V_Ti^0 (site 2 of 2) in NbTi2Hf2N5 (R3m) (40 atoms per supercell, pure elements as reference) was studied in GGA-PBEsol, where its E_f equals 3.12 eV.